gaseous HfH(vinyl)3, name: hydridotrivinylhafnium by B2GP-PLYP-D3(BJ)//ωB97X-D3(BJ) (remark: not checked against measurements) -> vertical ionization energy 9.49 eV, adiabatic ionization energy (the cation is rearranged) 6.54 eV, adiabatic electron affinity (the anion is rearranged) 0.27 eV, anion vertical detachment energy (the anion is rearranged) 0.47 eV